DFT results

SevenNet-l3i5 (machine-learned potential) gives Li4Zn2SiGeS8 (C2) a bulk modulus K of 42 GPa.

r2SCAN predicts that a palladium atom occupying a tantalum lattice site (3-fold site) in N1 Ta1 (P-62m) (substitution level 1/18) has a DOS within ~0.4 eV of EF of 0.202 states/eV per atom.

HSE06 gives the (0 1 0) facet of Cu1 V3 (Cmmm) (film 3.9 angstroms in thickness) a DOS within ~0.2 eV of EF of 0.613 states/eV per atom.

HSE06 predicts that Co4 Ga1 In1 Y4 (C2) has a DOS within ~0.4 eV of EF of 0.483 states/eV per atom, a spin polarisation of the electronic states near the Fermi level of -18.41 % and a largest on-site spin moment of 1.935 Bohr magnetons.

HSE06 gives Ag1 Pd2 Y4 (R-3m) a DOS within ~0.2 eV of EF of 0.578 states/eV per atom.

PBEsol gives B4 Ta3 W1 (Cm) an atomic volume of 10.9 Å3/atom.

LDA predicts that B2 Ir2 La1 N1 (I4/mmm) has a DOS within ~0.4 eV of EF of 0.194 states/eV per atom.

PBEsol+DMFT predicts that Co3 Mo1 Rh3 Ta1 (P-6m2) has a largest persistent d-electron local moment in the paramagnet of 0.394 Bohr magnetons and a largest unscreened (instantaneous) d-shell local moment of 1.800 Bohr magnetons.

PET-OMat-S (machine-learned potential) gives C1 Ge1 Si4 Sn2 (Pm) an E_form of 0.31 eV per atom.

TM gives Pt3 Se10 Zr2 (P-3m1) a DOS within ~0.4 eV of EF of 0.161 states/eV per atom.

PET-MAD-S 1.6 (machine-learned potential) predicts that Ag1 Bi1 F4 (P4/mmm) has an atomic volume of 15.2 Å3/atom.

HSE06 predicts that the (10-11) surface of Ir2PdSn4 (R-3m) (3.6 Å film) has a DOS within ~0.2 eV of EF of 0.586 states/eV per atom.

r2SCAN predicts that a neutral manganese-on-niobium antisite in Mn1 Nb6 Rh1 (Pm-3) (32-atom supercell, referenced to the pure elements) (remark: doubtful: the cells may be in different spin or electronic states, so their differences needn't come from the stated change) has a defect formation energy of -1.27 eV.

LDA gives an ultrathin sheet of Br4 Cd1 Ge1 (C2/m) (2L) an electron affinity of 4.31 eV.

TPSS predicts that a sheet of PoSbBr (P3m1) (1 layer) (remark: doubtful) has an ionisation energy of 6.32 eV.

PBEsol predicts that Cu7 Ru1 V1 (Imm2) has an E_form of 0.10 eV per atom.

rev-vdW-DF2 gives a neutral silicon vacancy defect in C2 Si1 Ti1 (P-4m2) (32-atom simulation cell) (remark: doubtful: the moment doesn't fit the electron count, so bands are partly filled on this k-mesh) a net μ_spin per cell of 2.291 Bohr magnetons and a largest on-site spin moment of 0.175 Bohr magnetons.

PBEsol predicts that a neutral In vacancy (site 3 of 3) in In3Ga4AlN8 (R3m) (48-atom cell) has a net μ_spin per cell of 2.927 Bohr magnetons and a largest on-site spin moment of 0.538 Bohr magnetons.

vdW-DF2 predicts that the (1 0 0) facet of Ag1 Al2 Cu4 (I4/mmm) (film 7.5 angstroms in thickness) (remark: doubtful: it includes the strain energy of another functional's geometry) has a surface energy per unit area of 1.16 J m⁻².

rev-vdW-DF2 gives S7 Se4 Sn2 Te1 W4 (P1) an atomic volume of 21.5 Å3/atom.

PBEsol gives the (1 0 0) facet of Ba1 Ca8 Sr4 (C2/m) (film 6.3 angstroms in thickness) a surface energy per unit area of 0.52 J m⁻².

PBEsol gives a vanadium atom occupying a zinc lattice site (4-fold site) in Mo3 O8 Zn2 (P63mc) (substitution level 1/4) (remark: doubtful: a label or description may not fit the structure that was computed) a substitution energy E_sub of -0.73 eV.

PET-MAD-S 1.6 (machine-learned potential) predicts that Ag2 Nb3 (I4/mmm) has a minimum optical phonon frequency ω_min at the Γ point (imaginary modes negative) of 102.7 cm⁻¹.

MS1 gives the (1 0 1) facet of In3 O2 Y6 (I4/mmm) (film 9.1 angstroms in thickness) a vacuum work function of 2.61 eV.

MACE-MPA-0 (machine-learned potential) gives ZnHgSSe (Cc) a bulk modulus K of 52 GPa.

PET-OMAD-S (machine-learned potential) gives a neutral interstitial hydrogen atom in La2 Mg1 Sn8 (P4/mmm) (33-atom supercell, referenced to the pure elements) a defect formation energy of 0.29 eV.

PET-OMat-S (machine-learned potential) predicts that Ca1 N1 Ni1 P1 (P4/nmm) has a G_Hill of 68.11 GPa, a polycrystalline Young's modulus (Hill) of 172.5 GPa, an elastic constant C11 of 210.7 GPa, an elastic constant C12 of 82.80 GPa, an elastic constant C13 of 64.09 GPa and an elastic constant C33 of 267.1 GPa.

PBEsol gives the (11-20) facet of C1 Cr1 Ga1 Ta1 (P-3m1) (film 4.5 angstroms in thickness) a surface energy per unit area of 2.69 J m⁻².

MACE-MPA-0 (machine-learned potential) predicts that a nickel atom occupying a cadmium lattice site in rock-salt CdSe (substitution level 1/16) (remark: doubtful) has a substitution energy E_sub of 1.18 eV.

r2SCAN+rVV10 gives ScSb5Se6Te3 (Cm) a reciprocal of the direction-averaged inverse hole effective mass of 0.287 m_0.

PBEsol gives Ti2NbCo4Ag (P2/m) an E_form of -0.20 eV per atom.

r2SCAN gives the (0 0 1) facet of C3 Nb1 Ta2 (Cmcm) (film 4.4 angstroms in thickness) a calculated band gap of 0.00 eV.